Computed values

When LuC3O6H3 [R3m] is calculated with DFT (PBEsol), the low-frequency dielectric constant is 7.7. When ordered Mg0.6Zn0.4S0.8Te0.2 [P1, No. 1] is calculated with DFT (PBEsol), the low-frequency dielectric constant is 8.3.